Computed values

At the r²SCAN level, SmScS2 (space group R-3m) shows a volume of 20.1 Å3/atom.
At the HSE06 level, Mg$_{2}$MnWN$_{4}$ (space group Pmn2$_{1}$, no. 31) shows a calculated energy gap of 3.94 eV.
According to r²SCAN, K$_{4}$NbB$_{3}$N$_{6}$ (space group Im$\bar{3}$m, no. 229) has a theoretical density of 3.17 g cm⁻³, an energy relative to competing phases of 399 meV/atom and a crystal binding energy relative to isolated atoms of 4.61 eV per atom.
According to r²SCAN, Li$_{3}$WO$_{5}$H (space group P$\bar{1}$, no. 2) has a calculated minimum direct energy gap of 4.02 eV.